Calculated properties

aqueous [TiOF(OH)₃]²⁻/[TiF(OH)₄]²⁻ couple with H⁺ uptake
functional: r2SCAN-D4/SMD//B3LYP-D4 with no outer waters
remark: the same calculation in ωB97M-V/SMD missed its lab check; the method's mean absolute error on like measurements is 0.26 V
standard reduction potential vs SHE: -1.24 V

the aqueous half-reaction [TeOF2(OH)3]⁻ + 2 H⁺ + 2 e⁻ ⇌ [TeF2(OH)3]⁻ + H2O
functional: PBE0-D3(BJ)/SMD//B3LYP-D4 with 12 explicit outer waters
remark: the method's mean absolute error on like measurements is 0.19 V
standard reduction potential vs SHE: 1.14 V

[Ni(HO₂)(H₂O₂)(O₂)(H₂O)₃]/[Ni(HO₂)₃(H₂O)₃]⁻ redox pair in water, ligand, in any protonation state: peroxide
functional: r2SCAN-D4/SMD//B3LYP-D4 with 12 explicit outer waters
remark: the method's mean absolute error on like measurements is 0.30 V; a ligand is largely a radical, so the oxidation state is only formal
standard reduction potential vs SHE: 0.54 V

one-electron aqueous reduction converting [WOCl(OH)₃(H₂O)]⁻ into [WCl(OH)₅]²⁻
functional: ωB97M-V/SMD//B3LYP-D4 with 12 explicit outer waters
remark: the method's mean absolute error on like measurements is 0.19 V
standard reduction potential vs SHE: -1.37 V

[CuF₃(H₂O)₃](aq) + e⁻ ⇌ [CuF₃(H₂O)]⁻(aq) + 2 H₂O
functional: LC-ωPBE-D3(BJ)/SMD//B3LYP-D4 with no outer waters and a literature proton hydration energy
remark: the same calculation in ωB97M-V/SMD missed its lab check; the method's mean absolute error on like measurements is 0.44 V
standard reduction potential vs SHE: 2.62 V